Relaxed structures from a DFT study of Hf on Al's site next to Zn on Al's site in AlN (P63mc)

They can include metastable forms and reference structures, such as a clean host or a free molecule. Learned potentials proposed many of the starting structures, and made any amorphous part.

A periodic cell (Al148HfN150Zn, charge +1, net moment 1 μB), relaxed in r2SCAN:
300
Lattice="15.5355 0 0 -7.7677 13.4541 0 0 0 14.9367" pbc="T T T"
Al -0.001 1.793 0.001
Al 3.104 1.793 0
Al 9.32 1.798 0
Al 1.552 4.477 0
Al 7.766 4.485 0
Al 10.873 4.484 0
Al 6.216 7.173 0
Al 9.319 7.175 0
Al 1.55 9.865 0.022
Al -6.217 12.559 0.001
Al -3.116 12.561 0
Al 6.218 12.56 0.002
N -0.001 1.793 1.901
N 3.104 1.793 1.9
N 6.208 1.797 1.897
N 9.32 1.796 1.9
N 12.431 1.797 1.897
N -1.556 4.479 1.896
N 1.552 4.481 1.901
N 4.66 4.479 1.897
N 7.766 4.485 1.899
N 10.873 4.485 1.899
N -3.11 7.175 1.899
N -0.006 7.158 1.891
N 3.109 7.158 1.89
N 6.214 7.175 1.9
N 9.32 7.176 1.899
N -4.668 9.869 1.896
N -1.573 9.872 1.891
N 4.675 9.872 1.891
N 7.771 9.869 1.897
N -6.216 12.558 1.901
N -3.112 12.559 1.901
N -0.015 12.569 1.89
N 3.118 12.569 1.891
N 6.215 12.559 1.903
N 1.549 9.865 1.975
Al -0.051 8.941 2.447
Al 3.151 8.943 2.44
Al 1.552 11.713 2.44
Al 1.552 0.897 2.49
Al 4.657 0.9 2.488
Al 7.76 0.913 2.485
Al 10.879 0.912 2.485
Al 13.982 0.899 2.49
Al -0.003 3.584 2.49
Al 3.107 3.584 2.488
Al 6.214 3.588 2.488
Al 9.32 3.592 2.489
Al 12.425 3.588 2.488
Al -1.566 6.265 2.483
Al 1.553 6.269 2.482
Al 4.67 6.266 2.485
Al 7.769 6.277 2.489
Al 10.869 6.276 2.49
Al -3.126 8.967 2.483
Al 6.228 8.967 2.485
Al 9.319 8.968 2.488
Al -4.666 11.661 2.49
Al -1.563 11.666 2.482
Al 4.666 11.664 2.485
Al 7.769 11.661 2.49
N 3.231 8.898 4.346
N 1.553 11.805 4.346
N 1.552 0.897 4.39
N 4.659 0.9 4.389
N 7.756 0.928 4.386
N 10.883 0.928 4.385
N 13.981 0.898 4.391
N -0.002 3.587 4.391
N 3.108 3.586 4.389
N 6.216 3.59 4.387
N 9.319 3.594 4.388
N 12.423 3.588 4.386
N -1.581 6.25 4.384
N 1.556 6.281 4.387
N 4.681 6.255 4.386
N 7.771 6.276 4.388
N 10.867 6.275 4.389
N -0.135 8.892 4.357
N -3.146 8.961 4.384
N 6.244 8.963 4.385
N 9.318 8.966 4.386
N -4.663 11.66 4.391
N -1.551 11.663 4.387
N 4.655 11.658 4.393
N 7.767 11.66 4.391
Hf 1.552 9.867 4.934
Al 0.001 1.792 4.981
Al 3.104 1.793 4.98
Al 6.203 1.808 4.982
Al 9.32 1.809 4.98
Al 12.436 1.807 4.983
Al -1.564 4.466 4.985
Al 1.554 4.473 4.983
Al 4.667 4.47 4.982
Al 7.767 4.486 4.979
Al 10.872 4.485 4.98
Al -0.036 7.105 4.987
Al 3.141 7.116 4.986
Al -3.123 7.168 4.981
Al 6.226 7.169 4.98
Al 9.319 7.174 4.98
Al -4.683 9.868 4.985
Al -1.633 9.872 4.987
Al 4.73 9.867 4.989
Al 7.782 9.868 4.983
Al -6.216 12.56 4.981
Al -3.118 12.565 4.983
Al -0.036 12.618 4.986
Al 3.141 12.619 4.989
Al 6.221 12.562 4.982
N -0.001 1.792 6.88
N 3.105 1.794 6.879
N 6.212 1.798 6.882
N 9.32 1.797 6.881
N 12.429 1.795 6.881
N -1.564 4.466 6.883
N 1.563 4.469 6.88
N 4.662 4.482 6.882
N 7.766 4.485 6.88
N 10.872 4.484 6.88
N 0 7.061 6.869
N -3.111 7.174 6.883
N 3.112 7.174 6.882
N 6.215 7.175 6.881
N 9.318 7.175 6.88
N -4.683 9.868 6.883
N -1.654 9.925 6.869
N 1.647 9.922 6.947
N 4.681 9.866 6.883
N 7.768 9.868 6.881
N -6.217 12.559 6.88
N -3.117 12.575 6.88
N 0 12.564 6.882
N 3.116 12.577 6.883
N 6.214 12.558 6.88
Zn -0.043 8.946 7.444
Al 1.552 0.897 7.47
Al 4.655 0.906 7.472
Al 7.765 0.911 7.476
Al 10.878 0.914 7.478
Al 13.982 0.899 7.471
Al -0.001 3.584 7.469
Al 3.111 3.58 7.472
Al 6.216 3.59 7.473
Al 9.319 3.591 7.471
Al 12.421 3.583 7.474
Al -1.569 6.257 7.476
Al 1.562 6.256 7.477
Al 4.67 6.27 7.476
Al 7.769 6.276 7.471
Al 10.869 6.276 7.47
Al -3.134 8.969 7.476
Al 3.155 8.954 7.509
Al 6.23 8.966 7.478
Al 9.313 8.967 7.474
Al -4.665 11.663 7.469
Al -1.569 11.68 7.476
Al 1.563 11.711 7.509
Al 4.666 11.664 7.477
Al 7.768 11.661 7.471
N 1.553 0.897 9.37
N 4.659 0.901 9.371
N 7.766 0.899 9.374
N 10.874 0.901 9.376
N 13.98 0.897 9.37
N -0.001 3.587 9.37
N 3.109 3.585 9.372
N 6.214 3.589 9.371
N 9.319 3.588 9.37
N 12.423 3.585 9.373
N -1.561 6.27 9.377
N 1.559 6.273 9.378
N 4.661 6.278 9.374
N 7.766 6.278 9.37
N 10.871 6.278 9.37
N -3.119 8.969 9.376
N 3.121 8.965 9.394
N 6.216 8.968 9.376
N 9.316 8.967 9.373
N -4.663 11.661 9.37
N -1.557 11.669 9.378
N 1.556 11.676 9.394
N 4.658 11.66 9.377
N 7.766 11.66 9.37
N -0.008 8.966 9.523
Al -0.001 1.792 9.959
Al 3.105 1.793 9.961
Al 6.211 1.797 9.962
Al 9.32 1.798 9.963
Al 12.429 1.795 9.963
Al -1.558 4.474 9.961
Al 1.556 4.473 9.961
Al 4.661 4.481 9.962
Al 7.767 4.485 9.961
Al 10.871 4.484 9.961
Al -0.003 7.13 9.97
Al -3.114 7.172 9.961
Al 3.111 7.167 9.975
Al 6.216 7.173 9.963
Al 9.318 7.174 9.961
Al -4.673 9.869 9.961
Al -1.595 9.887 9.969
Al 1.587 9.886 9.966
Al 4.674 9.869 9.976
Al 7.768 9.868 9.963
Al -6.217 12.559 9.959
Al -3.117 12.566 9.961
Al -0.006 12.566 9.975
Al 3.115 12.569 9.976
Al 6.216 12.559 9.961
N -0.001 1.793 11.859
N 3.105 1.793 11.86
N 6.212 1.794 11.86
N 9.32 1.795 11.861
N 12.428 1.793 11.861
N -1.555 4.482 11.86
N 1.552 4.481 11.86
N 4.659 4.484 11.86
N 7.766 4.485 11.859
N 10.873 4.484 11.86
N -3.111 7.174 11.86
N -0.002 7.172 11.874
N 3.107 7.175 11.873
N 6.214 7.175 11.861
N 9.319 7.175 11.86
N -4.665 9.868 11.86
N -1.558 9.868 11.874
N 1.554 9.868 11.873
N 4.66 9.866 11.873
N 7.766 9.868 11.861
N -6.216 12.558 11.859
N -3.111 12.559 11.86
N -0.001 12.559 11.872
N 3.106 12.558 11.873
N 6.214 12.558 11.859
Al 1.551 0.897 12.449
Al 4.657 0.9 12.449
Al 13.982 0.897 12.449
Al -0.002 3.584 12.449
Al 3.107 3.585 12.449
Al 6.214 3.588 12.448
Al 9.319 3.59 12.449
Al 12.425 3.586 12.448
Al -1.566 6.271 12.449
Al 7.767 6.277 12.449
Al 10.869 6.276 12.448
Al -3.121 8.964 12.449
Al 9.318 8.968 12.448
Al -4.665 11.662 12.449
Al 7.767 11.662 12.449
Al 7.766 0.905 12.45
Al 10.874 0.903 12.451
Al 1.558 6.269 12.452
Al 4.666 6.274 12.45
Al -0.002 8.969 12.454
Al 3.111 8.966 12.461
Al 6.219 8.967 12.451
Al -1.561 11.67 12.451
Al 1.552 11.667 12.461
Al 4.665 11.664 12.453
N 1.552 0.897 14.348
N 4.658 0.898 14.348
N 7.766 0.902 14.347
N 10.873 0.901 14.348
N 13.981 0.897 14.348
N -0.002 3.586 14.348
N 3.106 3.587 14.348
N 6.214 3.588 14.346
N 9.32 3.589 14.348
N 12.426 3.588 14.346
N -1.559 6.276 14.346
N 1.551 6.273 14.348
N 4.663 6.276 14.347
N 7.767 6.278 14.348
N 10.872 6.278 14.348
N -3.113 8.968 14.346
N 6.216 8.967 14.348
N 9.319 8.968 14.346
N -4.664 11.661 14.348
N -1.56 11.662 14.348
N 4.664 11.663 14.349
N 7.767 11.661 14.348
N 0 8.971 14.365
N 3.102 8.971 14.37
N 1.552 11.656 14.37
Al 6.21 1.797 14.935
Al 12.43 1.796 14.935
Al -1.556 4.479 14.934
Al 4.66 4.481 14.935
Al -3.113 7.173 14.934
Al -0.004 7.163 14.929
Al 3.109 7.162 14.928
Al -4.668 9.868 14.934
Al -1.567 9.87 14.929
Al 4.672 9.871 14.929
Al 7.77 9.868 14.935
Al -0.012 12.567 14.928
Al 3.116 12.566 14.929

A periodic cell (Al148HfN150Zn), relaxed in r2SCAN:
300
Lattice="15.5355 0 0 -7.7677 13.4541 0 0 0 14.9367" pbc="T T T"
Al -0.001 1.794 0.001
Al 3.105 1.793 0
Al 9.319 1.798 0
Al 12.429 1.797 -0.001
Al 1.552 4.478 -0.001
Al 7.766 4.485 0
Al 6.215 7.173 0
Al 1.548 9.864 0.012
Al 7.769 9.867 -0.001
Al -6.216 12.558 0.001
Al -3.115 12.56 -0.001
Al 6.217 12.56 0.003
N -0.001 1.792 1.901
N 3.104 1.793 1.9
N 6.208 1.797 1.897
N 9.319 1.795 1.901
N 12.43 1.795 1.898
N -1.557 4.474 1.892
N 1.551 4.477 1.898
N 4.659 4.479 1.897
N 7.765 4.484 1.9
N 10.872 4.483 1.898
N -3.115 7.172 1.891
N -0.008 7.154 1.878
N 3.111 7.157 1.887
N 6.214 7.174 1.901
N 9.318 7.175 1.898
N -4.672 9.87 1.892
N -1.577 9.872 1.878
N 4.675 9.872 1.892
N 7.769 9.869 1.897
N -6.217 12.558 1.901
N -3.116 12.561 1.898
N -0.015 12.571 1.887
N 3.119 12.568 1.892
N 6.215 12.559 1.904
N 1.547 9.864 1.964
Al -0.055 8.939 2.437
Al 3.146 8.943 2.438
Al 1.549 11.708 2.438
Al 1.552 0.897 2.491
Al 4.656 0.898 2.489
Al 7.76 0.91 2.486
Al 10.878 0.91 2.487
Al 13.982 0.899 2.491
Al -0.004 3.585 2.49
Al 3.105 3.585 2.489
Al 6.212 3.588 2.489
Al 9.32 3.591 2.49
Al 12.426 3.587 2.488
Al -1.568 6.264 2.477
Al 1.55 6.27 2.477
Al 4.667 6.267 2.486
Al 7.769 6.277 2.49
Al 10.87 6.277 2.489
Al -3.127 8.966 2.477
Al 6.226 8.967 2.487
Al 9.319 8.969 2.488
Al -4.665 11.66 2.49
Al -1.563 11.663 2.477
Al 4.664 11.663 2.488
Al 7.769 11.66 2.491
N -0.146 8.886 4.334
N 3.227 8.898 4.342
N 1.551 11.802 4.342
N 1.552 0.897 4.39
N 4.658 0.899 4.389
N 7.756 0.927 4.387
N 10.882 0.925 4.387
N 13.98 0.898 4.392
N -0.003 3.587 4.391
N 3.107 3.586 4.389
N 6.215 3.589 4.388
N 9.319 3.592 4.389
N 12.421 3.586 4.386
N -1.588 6.246 4.368
N 1.557 6.279 4.375
N 4.68 6.255 4.387
N 7.77 6.275 4.389
N 10.864 6.274 4.387
N -3.154 8.958 4.368
N 6.242 8.963 4.387
N 9.315 8.966 4.386
N -4.664 11.66 4.391
N -1.552 11.665 4.375
N 4.655 11.658 4.395
N 7.767 11.66 4.392
Hf 1.537 9.858 4.935
Al 0.001 1.794 4.983
Al 3.104 1.793 4.982
Al 6.203 1.806 4.984
Al 9.319 1.806 4.982
Al 12.434 1.806 4.985
Al -1.565 4.472 4.985
Al 1.552 4.479 4.984
Al 4.665 4.471 4.984
Al 7.767 4.485 4.981
Al 10.872 4.485 4.981
Al -0.043 7.105 4.986
Al 3.134 7.117 4.986
Al -3.119 7.169 4.977
Al 6.223 7.169 4.982
Al 9.32 7.174 4.981
Al -4.678 9.864 4.985
Al -1.637 9.866 4.986
Al 4.722 9.864 4.993
Al 7.78 9.867 4.985
Al -6.215 12.559 4.983
Al -3.113 12.56 4.984
Al -0.038 12.611 4.986
Al 3.135 12.613 4.993
Al 6.219 12.561 4.984
N -0.001 7.06 6.837
N -1.655 9.925 6.837
N 0 1.793 6.881
N 3.106 1.794 6.88
N 6.212 1.798 6.883
N 9.32 1.797 6.883
N 12.429 1.796 6.883
N -1.565 4.468 6.882
N 1.564 4.471 6.88
N 4.662 4.483 6.883
N 7.766 4.485 6.881
N 10.871 4.484 6.881
N -3.111 7.174 6.877
N 3.112 7.175 6.881
N 6.215 7.174 6.883
N 9.318 7.174 6.881
N -4.682 9.866 6.882
N 1.666 9.932 6.925
N 4.684 9.865 6.886
N 7.769 9.867 6.883
N -6.216 12.559 6.881
N -3.115 12.575 6.88
N 0.001 12.563 6.881
N 3.117 12.58 6.886
N 6.215 12.558 6.882
Al 1.553 0.898 7.471
Al 4.657 0.901 7.473
Al 7.764 0.903 7.477
Al 10.878 0.912 7.48
Al 13.983 0.9 7.472
Al -0.001 3.59 7.468
Al 3.108 3.584 7.473
Al 6.215 3.589 7.475
Al 9.319 3.591 7.472
Al 12.424 3.587 7.475
Al -1.552 6.272 7.47
Al 1.544 6.272 7.473
Al 4.664 6.274 7.477
Al 7.769 6.277 7.472
Al 10.876 6.28 7.469
Zn -0.042 8.946 7.519
Al -3.113 8.976 7.47
Al 3.144 8.96 7.512
Al 6.228 8.966 7.48
Al 9.318 8.968 7.475
Al -4.66 11.66 7.468
Al -1.565 11.657 7.473
Al 1.563 11.699 7.512
Al 4.663 11.663 7.478
Al 7.77 11.661 7.472
N 1.553 0.898 9.37
N 4.659 0.9 9.373
N 7.767 0.898 9.376
N 10.875 0.901 9.378
N 13.981 0.898 9.372
N 0 3.587 9.37
N 3.108 3.587 9.373
N 6.214 3.589 9.373
N 9.32 3.589 9.371
N 12.425 3.587 9.374
N -1.554 6.277 9.375
N 1.556 6.278 9.378
N 4.66 6.279 9.376
N 7.767 6.278 9.371
N 10.874 6.279 9.37
N -3.109 8.972 9.375
N 3.119 8.967 9.397
N 6.217 8.969 9.378
N 9.319 8.969 9.374
N -4.662 11.662 9.37
N -1.554 11.664 9.378
N 1.557 11.673 9.397
N 4.66 11.661 9.378
N 7.767 11.661 9.371
N 0.002 8.972 9.523
Al 0 1.795 9.958
Al 3.106 1.794 9.961
Al 6.212 1.795 9.961
Al 9.32 1.797 9.963
Al 12.43 1.797 9.963
Al -1.554 4.487 9.958
Al 1.553 4.485 9.958
Al 4.659 4.483 9.961
Al 7.767 4.485 9.961
Al 10.874 4.487 9.959
Al -3.104 7.178 9.957
Al 0 7.178 9.978
Al 3.104 7.172 9.973
Al 6.215 7.174 9.963
Al 9.322 7.175 9.959
Al -4.66 9.867 9.958
Al -1.552 9.866 9.978
Al 1.552 9.867 9.981
Al 4.667 9.867 9.976
Al 7.77 9.868 9.963
Al -6.214 12.558 9.958
Al -3.108 12.558 9.959
Al -0.005 12.557 9.973
Al 3.11 12.563 9.976
Al 6.216 12.559 9.961
N -0.001 1.793 11.859
N 3.105 1.794 11.86
N 6.212 1.795 11.86
N 9.32 1.796 11.862
N 12.429 1.794 11.862
N -1.556 4.48 11.859
N 1.554 4.48 11.859
N 4.66 4.484 11.86
N 7.767 4.485 11.86
N 10.872 4.484 11.859
N -3.11 7.175 11.859
N -0.001 7.16 11.887
N 3.107 7.176 11.874
N 6.215 7.175 11.862
N 9.319 7.175 11.859
N -4.666 9.868 11.859
N -1.568 9.875 11.887
N 1.568 9.876 11.891
N 4.664 9.867 11.875
N 7.767 9.868 11.861
N -6.216 12.558 11.858
N -3.112 12.561 11.859
N 0 12.559 11.874
N 3.109 12.561 11.875
N 6.215 12.559 11.861
Al 1.552 0.897 12.448
Al 4.658 0.898 12.447
Al 7.766 0.901 12.449
Al 13.983 0.898 12.449
Al -0.001 3.587 12.445
Al 3.106 3.586 12.447
Al 6.213 3.588 12.448
Al 9.32 3.59 12.449
Al 12.427 3.588 12.446
Al -1.559 6.273 12.448
Al 4.663 6.276 12.449
Al 7.768 6.278 12.449
Al 10.873 6.279 12.445
Al -3.115 8.969 12.448
Al 0 8.97 12.432
Al 9.32 8.969 12.446
Al -4.663 11.661 12.445
Al 7.768 11.662 12.449
Al 10.875 0.903 12.45
Al 1.553 6.271 12.452
Al 3.109 8.971 12.464
Al 6.218 8.968 12.45
Al -1.561 11.665 12.452
Al 1.555 11.662 12.464
Al 4.664 11.663 12.452
N 1.552 0.897 14.348
N 4.658 0.899 14.347
N 7.766 0.904 14.347
N 10.873 0.902 14.349
N 13.981 0.897 14.349
N -0.002 3.585 14.346
N 3.107 3.586 14.347
N 6.214 3.588 14.347
N 9.319 3.589 14.348
N 12.424 3.587 14.345
N -1.563 6.272 14.346
N 1.555 6.27 14.349
N 4.665 6.275 14.347
N 7.767 6.277 14.348
N 10.869 6.276 14.345
N -3.118 8.966 14.346
N 6.217 8.967 14.349
N 9.317 8.968 14.345
N -4.665 11.662 14.346
N -1.561 11.667 14.349
N 7.767 11.661 14.349
N 0 8.97 14.357
N 3.107 8.969 14.373
N 1.553 11.661 14.374
N 4.664 11.663 14.35
Al 6.21 1.796 14.935
Al -1.557 4.48 14.932
Al 4.66 4.481 14.935
Al 10.873 4.485 14.935
Al -3.114 7.173 14.931
Al -0.005 7.164 14.916
Al 3.109 7.162 14.927
Al 9.32 7.175 14.935
Al -4.667 9.868 14.932
Al -1.567 9.869 14.916
Al 4.671 9.87 14.93
Al -0.011 12.567 14.927
Al 3.115 12.565 14.93

A periodic cell (Al148HfN150Zn, charge -1, net moment 1 μB), relaxed in r2SCAN:
300
Lattice="15.5355 0 0 -7.7677 13.4541 0 0 0 14.9367" pbc="T T T"
Al -0.003 1.793 0.004
Al 3.106 1.793 0.004
Al 12.424 1.805 -0.001
Al -1.552 4.49 0.004
Al 1.552 4.485 0.004
Al 4.658 4.484 0
Al 7.763 4.49 0
Al -0.01 7.174 0.016
Al 6.216 7.17 0
Al 9.319 7.175 -0.001
Al 6.221 12.549 -0.001
Al -6.21 12.557 0.004
Al -3.115 12.551 0.016
Zn 3.141 12.577 0.014
N 1.601 9.654 1.782
N -0.161 12.706 1.782
N 0.004 1.797 1.905
N 3.106 1.793 1.904
N 6.187 1.834 1.896
N 9.322 1.808 1.905
N 12.449 1.826 1.905
N -1.548 4.494 1.905
N 1.552 4.485 1.904
N 4.657 4.484 1.9
N 7.764 4.491 1.904
N 10.874 4.489 1.902
N 3.128 7.133 1.896
N -3.116 7.168 1.901
N -0.014 7.182 1.916
N 6.216 7.171 1.904
N 9.319 7.175 1.901
N -1.599 9.841 1.856
N -4.673 9.864 1.901
N 4.672 9.862 1.905
N 7.77 9.865 1.902
N -3.109 12.543 1.916
N -6.204 12.559 1.905
N 6.252 12.56 1.904
N 3.221 12.624 2.059
Hf 1.451 11.602 2.358
Al 1.554 0.897 2.491
Al 4.661 0.888 2.488
Al 10.903 0.941 2.516
Al 13.982 0.898 2.489
Al 7.738 0.966 2.48
Al -0.001 3.59 2.491
Al 3.105 3.587 2.489
Al 6.205 3.605 2.494
Al 9.322 3.597 2.49
Al 12.436 3.604 2.491
Al -1.555 6.285 2.495
Al 1.545 6.285 2.488
Al 4.67 6.264 2.494
Al 7.769 6.28 2.491
Al 10.871 6.278 2.49
Al 3.151 8.911 2.48
Al -3.122 8.961 2.48
Al -0.022 9.014 2.519
Al 6.221 8.967 2.49
Al 9.318 8.968 2.49
Al -1.527 11.62 2.519
Al -4.657 11.657 2.495
Al 4.713 11.664 2.516
Al 7.785 11.66 2.491
N 1.554 0.898 4.393
N 4.657 0.9 4.393
N 7.764 0.896 4.385
N 10.882 0.93 4.421
N 13.984 0.899 4.396
N 0 3.589 4.393
N 3.107 3.589 4.391
N 6.213 3.591 4.395
N 9.318 3.593 4.393
N 12.431 3.598 4.394
N -1.559 6.276 4.397
N 1.554 6.276 4.393
N 4.662 6.277 4.395
N 7.768 6.28 4.392
N 10.872 6.28 4.392
N -0.009 8.947 4.429
N -3.109 8.969 4.388
N 3.104 8.968 4.385
N 6.216 8.965 4.393
N 9.32 8.968 4.392
N -4.667 11.658 4.397
N -1.578 11.665 4.429
N 4.692 11.651 4.421
N 7.777 11.659 4.394
N 1.571 11.671 4.484
Al 0.001 1.795 4.98
Al 3.106 1.796 4.978
Al 6.211 1.794 4.981
Al 9.319 1.798 4.986
Al 12.437 1.807 4.99
Al -1.553 4.486 4.982
Al 1.554 4.484 4.978
Al 4.658 4.484 4.983
Al 7.767 4.487 4.981
Al 10.874 4.487 4.98
Al -3.108 7.177 4.979
Al -0.004 7.163 4.99
Al 3.104 7.174 4.981
Al 6.215 7.175 4.981
Al 9.321 7.176 4.98
Al -4.661 9.866 4.979
Al -1.555 9.866 4.991
Al 1.541 9.858 5
Al 4.662 9.863 4.986
Al 7.768 9.866 4.98
Al -6.213 12.558 4.982
Al -3.121 12.562 4.99
Al -0.014 12.552 5
Al 3.138 12.576 4.975
Al 6.229 12.559 4.99
N 0.003 1.796 6.88
N 3.105 1.797 6.879
N 6.212 1.796 6.881
N 9.317 1.797 6.887
N 12.435 1.801 6.888
N -1.553 4.484 6.882
N 1.554 4.483 6.879
N 4.659 4.484 6.881
N 7.766 4.487 6.88
N 10.874 4.486 6.88
N -3.109 7.175 6.88
N -0.001 7.167 6.891
N 3.107 7.174 6.881
N 6.214 7.174 6.88
N 9.32 7.176 6.88
N -4.663 9.866 6.88
N -1.557 9.865 6.892
N 1.555 9.859 6.896
N 4.66 9.862 6.887
N 7.768 9.867 6.88
N -6.215 12.559 6.882
N -3.116 12.562 6.891
N -0.006 12.563 6.896
N 3.121 12.566 6.886
N 6.223 12.561 6.888
Al 1.553 0.898 7.471
Al 4.657 0.9 7.47
Al 7.765 0.9 7.477
Al 10.879 0.899 7.47
Al 13.985 0.9 7.473
Al 0 3.588 7.471
Al 3.105 3.588 7.47
Al 6.214 3.589 7.468
Al 9.32 3.59 7.469
Al 12.429 3.591 7.472
Al -1.556 6.276 7.471
Al 1.554 6.275 7.47
Al 4.661 6.279 7.468
Al 7.767 6.279 7.47
Al 10.873 6.278 7.469
Al -3.111 8.968 7.471
Al -0.001 8.965 7.472
Al 3.107 8.967 7.477
Al 6.215 8.969 7.469
Al 9.319 8.969 7.469
Al -4.665 11.66 7.471
Al -1.559 11.663 7.472
Al 1.561 11.666 7.459
Al 4.664 11.664 7.47
Al 7.77 11.66 7.472
N 1.553 0.898 9.37
N 4.656 0.901 9.366
N 7.764 0.9 9.372
N 10.876 0.898 9.369
N 13.985 0.9 9.367
N 0 3.588 9.37
N 3.105 3.588 9.369
N 6.213 3.59 9.366
N 9.32 3.593 9.364
N 12.427 3.591 9.369
N -1.558 6.276 9.368
N 1.554 6.274 9.367
N 4.662 6.278 9.366
N 7.767 6.279 9.368
N 10.872 6.278 9.368
N -3.113 8.967 9.368
N -0.001 8.967 9.372
N 3.107 8.966 9.372
N 6.217 8.968 9.364
N 9.319 8.968 9.368
N -4.665 11.659 9.368
N -1.556 11.662 9.372
N 1.555 11.662 9.364
N 4.661 11.662 9.369
N 7.769 11.659 9.369
Al -1.558 9.865 9.949
Al -0.001 1.794 9.963
Al 3.105 1.794 9.962
Al 6.209 1.797 9.955
Al 9.323 1.797 9.953
Al 12.429 1.794 9.958
Al -1.555 4.484 9.961
Al 1.552 4.484 9.962
Al 4.659 4.485 9.957
Al 7.768 4.485 9.958
Al 10.874 4.484 9.961
Al -3.11 7.173 9.958
Al -0.001 7.171 9.952
Al 3.106 7.172 9.955
Al 6.214 7.176 9.958
Al 9.32 7.176 9.959
Al -4.665 9.867 9.958
Al 1.554 9.871 9.96
Al 4.664 9.868 9.953
Al 7.766 9.867 9.961
Al -6.216 12.558 9.961
Al -3.112 12.56 9.952
Al 0.004 12.556 9.96
Al 3.105 12.557 9.97
Al 6.214 12.559 9.958
N 6.203 1.8 11.849
N 9.32 1.804 11.838
N 12.435 1.798 11.847
N -0.002 7.165 11.845
N 3.106 7.164 11.849
N -1.563 9.862 11.842
N 4.667 9.861 11.838
N -3.118 12.562 11.845
N 6.22 12.563 11.847
N 0.001 1.795 11.861
N 3.104 1.795 11.86
N -1.553 4.484 11.858
N 1.552 4.483 11.86
N 4.658 4.484 11.855
N 7.765 4.487 11.855
N 10.874 4.485 11.859
N -3.11 7.171 11.854
N 6.214 7.174 11.855
N 9.32 7.176 11.858
N -4.667 9.868 11.854
N 1.553 9.864 11.861
N 7.767 9.867 11.859
N -6.215 12.559 11.858
N -0.003 12.559 11.861
N 3.102 12.555 11.87
Al 4.658 0.895 12.449
Al 7.768 0.914 12.423
Al 3.105 3.588 12.45
Al 6.212 3.59 12.445
Al -1.555 6.277 12.449
Al 1.55 6.278 12.449
Al 4.661 6.277 12.445
Al 7.766 6.279 12.448
Al 10.873 6.277 12.45
Al -3.116 8.965 12.439
Al -0.011 8.96 12.426
Al 3.121 8.963 12.423
Al 9.318 8.97 12.45
Al -4.664 11.662 12.449
Al -1.568 11.657 12.426
Al 1.551 0.897 12.452
Al 10.875 0.907 12.459
Al 13.978 0.896 12.451
Al -0.002 3.587 12.452
Al 9.32 3.587 12.451
Al 12.429 3.585 12.452
Al 6.212 8.97 12.451
Al 1.551 11.66 12.491
Al 4.668 11.657 12.459
Al 7.765 11.663 12.452
N 7.758 0.936 14.309
N 10.874 1.019 14.313
N 3.105 3.588 14.35
N 6.208 3.597 14.342
N 9.31 3.609 14.349
N 12.439 3.608 14.348
N -1.557 6.277 14.348
N 4.665 6.27 14.342
N 7.767 6.279 14.347
N 10.871 6.279 14.347
N -0.031 8.936 14.31
N 3.135 8.943 14.309
N -3.125 8.96 14.33
N 6.226 8.95 14.349
N 9.319 8.967 14.347
N 4.765 11.6 14.313
N -4.664 11.659 14.348
N -1.599 11.651 14.31
N 7.789 11.66 14.348
N 1.554 0.899 14.351
N 4.657 0.895 14.351
N 13.984 0.899 14.351
N 0.001 3.589 14.351
N 1.549 6.278 14.351
N 1.441 11.596 14.389
Al 1.551 9.792 14.847
Al -0.066 12.593 14.847
Al 6.208 1.806 14.931
Al 9.326 1.804 14.929
Al 10.874 4.484 14.935
Al -3.111 7.174 14.935
Al 3.114 7.165 14.931
Al -4.665 9.865 14.935
Al -1.569 9.858 14.909
Al 4.671 9.866 14.929
Al 7.766 9.868 14.935
